Simulation summary

Task: estimate the r²SCAN result for Ni₂CoTe₂ [Ibam].
Answer: Ni-site V_zz -1.66 ×10²¹ V/m², asymmetry parameter η of the Ni EFG tensor 0.61, magnitude of e²qQ/h at the Ni site 6.51 MHz, max. NQR freq. (Ni) 3.45 MHz, Co-site V_zz -0.66 ×10²¹ V/m² and asymmetry parameter η of the Co EFG tensor 0.10

Q: What does r²SCAN give for YCrIn₅ [P4/mmm]?
A: The Y-site V_zz is -2.56 ×10²¹ V/m², the asymmetry parameter η of the Y EFG tensor is 0.00, the Cr-site V_zz is -0.63 ×10²¹ V/m², the asymmetry parameter η of the Cr EFG tensor is 0.00, the magnitude of e²qQ/h at the Cr site is 2.27 MHz and the max. NQR freq. (Cr) is 1.14 MHz.